Calculated properties

compound	system	method	remark	result
amorphous indium gallium zinc oxide with an atomic ratio of In:Ga:Zn = 10:1:1	O atom (bonded to 4 In; 3.31 Å from the defect) at an O vacancy (charge +2; the missing O was bonded to 3 In and 1 Ga; nearest metals Ga at 2.0 Å, In at 2.3 Å, In at 2.4 Å, In at 2.9 Å and In at 3.5 Å)	r²SCAN	such values missed their lab check; a learned potential made the glass; includes a lasting rearrangement of the glass	¹⁷O quadrupolar coupling constant C_Q -2.65 MHz; electric-field-gradient (EFG) asymmetry η 0.35
amorphous Ga-Zn-O with Ga:Zn = 1:2	O atom (neighbours Zn at 1.95 Å (which has 3 O), Zn at 1.96 Å (4 O), Zn at 1.98 Å (5 O), Zn at 1.99 Å (4 O); 2.65 Å from the defect) at an O vacancy (charge 0; the missing O was bonded to 1 Ga and 3 Zn; nearest metals Zn at 1.4 Å, Ga at 1.7 Å, Zn at 1.9 Å, Zn at 2.4 Å and Zn at 3.4 Å)	r²SCAN	such values missed their lab check; a learned potential made the glass	¹⁷O quadrupolar coupling constant C_Q -2.52 MHz; electric-field-gradient (EFG) asymmetry η 0.33
a-In2O3	O atom (bonded to 4 In at 2.10 to 2.48 Å), quenched, defect-free, sample ID 5	r²SCAN	such values missed their lab check; a learned potential made the glass	¹⁷O quadrupolar coupling constant C_Q -2.98 MHz; electric-field-gradient (EFG) asymmetry η 0.29
amorphous In-Ga-O with In:Ga = 2:1	O atom (bonded to 4 In; 2.78 Å from the defect) at an O vacancy holding one H (charge -1; as H on metal; the missing O was bonded to 2 In and 1 Ga; nearest metals In at 1.6 Å, Ga at 1.8 Å, In at 2.2 Å, In at 3.5 Å and In at 3.5 Å)	r²SCAN	such values missed their lab check; a learned potential made the glass; it may ionize in a larger cell; metals trap two of the electrons, and in HSE06 such forms are almost never as stable as charge +1; the sign means little, as η is near 1	¹⁷O quadrupolar coupling constant C_Q 2.26 MHz; electric-field-gradient (EFG) asymmetry η 0.96
amorphous In-Ga-O with In:Ga = 3:1	O atom (bonded to 2 In and 2 Ga; 3.92 Å from the defect) at an O vacancy holding two H (charge +2; as one H on metal and a hydroxyl; the missing O was bonded to 3 In and 1 Ga; nearest metals Ga at 2.0 Å, In at 2.1 Å, In at 2.2 Å, In at 2.4 Å and In at 3.6 Å)	r²SCAN	such values missed their lab check; a learned potential made the glass	¹⁷O quadrupolar coupling constant C_Q 1.03 MHz; electric-field-gradient (EFG) asymmetry η 0.03
amorphous In-Zn oxide (In:Zn = 2:1)	O atom (bonded to 3 In and 1 Zn at 2.00 to 2.28 Å), defect-free, quenched sample 6	r²SCAN	such values missed their lab check; a learned potential made the glass	¹⁷O quadrupolar coupling constant C_Q 2.32 MHz; electric-field-gradient (EFG) asymmetry η 0.71
a-Ga2O3	O atom (bonded to 3 Ga; 3.14 Å from the defect) at an O vacancy holding two H (charge +2; as one H on metal and a hydroxyl; the missing O was bonded to 3 Ga; nearest metals Ga at 1.8 Å, Ga at 1.8 Å, Ga at 2.3 Å, Ga at 2.9 Å and Ga at 3.3 Å)	HSE06 on r2SCAN geometries	such values missed their lab check; a learned potential made the glass	¹⁷O quadrupolar coupling constant C_Q 4.70 MHz
amorphous indium gallium zinc oxide with an atomic ratio of In:Ga:Zn = 1:4:1	O atom (bonded to 1 In, 1 Ga and 1 Zn; 1.69 Å from the defect) at interstitial H (charge +1; as a hydroxyl; nearest metals Ga at 2.2 Å, Zn at 2.4 Å, Ga at 2.7 Å, In at 2.8 Å and In at 2.9 Å)	r²SCAN	such values missed their lab check; a learned potential made the glass	¹⁷O quadrupolar coupling constant C_Q -4.03 MHz; electric-field-gradient (EFG) asymmetry η 0.48